Si7C (P-43m) by LDA => DOS near EF (about ±0.2 eV) 0.047 states/eV per atom, G_VRH 77.05 GPa, VRH-averaged elastic modulus E 188.8 GPa, C11 192.5 GPa, C12 75.28 GPa, C44 92.52 GPa
Ni2PtCoSi4 (Pm), -2% (001) biaxial strain by r2SCAN => DOS near EF (about ±0.2 eV) 0.282 states/eV per atom, elastic strain energy 11.68 meV per atom, average in-plane stress (tensile positive) -7.529 GPa
AlCu2Ni (F-43m), at 1.5 GPa by rVV10 => DOS near EF (about ±0.2 eV) 0.413 states/eV per atom, average band velocity magnitude at EF 7.947 10⁵ m/s
HfTiN2 (Pmmn), +1.5% biaxial strain in the (001) plane, other dimensions held by PBEsol => DOS near EF (about ±0.2 eV) 0.383 states/eV per atom
NbMgC2 (P4/mmm) by r2SCAN => DOS near EF (about ±0.2 eV) 0.465 states/eV per atom, average band velocity magnitude at EF 4.875 10⁵ m/s
NbW2C3 (P-62m), at 10 GPa by WC => DOS near EF (about ±0.2 eV) 0.410 states/eV per atom
Ga4Pb (P4/nbm) by PBEsol => DOS near EF (about ±0.2 eV) 0.450 states/eV per atom
ZrSi2-type HfSi2 by r2SCAN => DOS near EF (about ±0.2 eV) 0.222 states/eV per atom
Ga5CoTi (P4/mmm), at 12 GPa by WC => DOS near EF (about ±0.2 eV) 0.374 states/eV per atom
AlFe3B (Pm-3m) by MS2 => DOS near EF (about ±0.2 eV) 0.286 states/eV per atom, near-EF spin polarization 26.19 %, largest local spin magnetic moment μ_spin 0.835 μ_B
Sn6In2CuAu (C2) by PBE+rVV10L (remark: doubtful) => DOS near EF (about ±0.2 eV) 0.406 states/eV per atom
rock-salt TiN (Fm-3m), uniaxial strain ∥ [110]: +1.5%, transverse dimensions constant by PBE => DOS near EF (about ±0.2 eV) 0.435 states/eV per atom, average band velocity magnitude at EF 6.866 10⁵ m/s, elastic strain energy 2.977 meV per atom, uniaxial tensile stress (negative in compression) 7.508 GPa